Simulation summary

full-Heusler AlFe2Nb by LAK → theoretical widest gap near the Fermi level 0.936 eV, theoretical gap between filled and empty levels 0.936 eV
RbAuI3 [C2/m], (010) surface, 11.8 Å film by PBEsol → surface energy 0.13 J/m²
AlSc2N3 [Immm], (001) surface, film thickness 4.6 Å by PBE → work function 3.23 eV
ordered Ga0.6Al0.4As [P1], v_As^{×} (site 1 of 5), 30 atoms/cell by PBEsol → mean outward shift of the defect site's first shell of neighbours -0.295 Å, largest shift of a host atom 0.400 Å
GaAlN2 [R3m], (11-20) surface, 4.7 Å film by HSEsol → theoretical smallest direct gap 2.608 eV
SnZrHf2O8 [Pmmm], La_Hf (site 1 of 2), 1 out of 4 by PET-OMat-S (machine-learned potential) → substitution energy 3.73 eV
InAgRb2Cl6 double perovskite by r2SCAN (remark: doubtful: it includes the strain energy of another functional's geometry) → formation energy -1.63 eV per atom
NbTaCN [R3m], (11-20) surface, film thickness 9.5 Å by PBE → mean distance to the nearest neighbour 2.106 Å, distance between the film's outermost nuclei 7.863 Å, shortest distance between two atoms 2.042 Å
BiSbS3 [R3m], two-dimensional (2D) nanosheet, 3 layers thick by HSE06 → theoretical band gap 0.91 eV
VOBr [Pmmn], two-dimensional (2D) nanosheet, 2 layers thick by r2SCAN+rVV10 → largest spin moment on one atom 1.516 μB
ordered Mg0.5Cd0.5I2, two-dimensional (2D) nanosheet by HSE06@PBE → electron affinity 3.60 eV
Tl2O, two-dimensional (2D) nanosheet by r2SCAN → electron affinity 3.74 eV
WSeTe [P-3m1], two-dimensional (2D) nanosheet, number of layers: 1 by PBE+D3(BJ) (remark: doubtful) → electron affinity 3.81 eV
beta-Sn3N4 [P63/m] by SevenNet-l3i5 (machine-learned potential) → bulk modulus 105 GPa [expt.: Sn3N4 (γ, spinel, Fd-3m): bulk modulus = 149 GPa (equation of state)]
VAlZr6Hf4N12 [C2] by HSE06 → theoretical band gap 0.00 eV
Al2GaInY2N6 [P1] by PBE → density 5.005 g/cm³, mean distance to the nearest neighbour 1.999 Å, lattice constant a 5.348 Å, lattice constant b 5.966 Å, lattice constant c 5.980 Å, mean distance from Ga to its 4 nearest neighbours 1.961 Å